Calculations on the band of the O-H stretch of hydrogen-bonded OH bonded to Hf and Si (one mode per cell) at the reacting site before the step O-HfBr3* + H2S → O-HfBr2(SH)* + HBr (earlier: HfBr4 binds at O-H and loses Br as HBr) on α-cristobalite SiO2(101) slab bearing 4.9 single silanols (≡Si-OH) per square nanometer of surface (1.6 nm² cell) with r2SCAN+rVV10 (remark: such values missed their lab check in r2SCAN+rVV10) yield a harmonic vibrational frequency of 3511 cm^-1 and a harmonic vibrational frequency upon H-to-D isotopic substitution of 2557 cm^-1.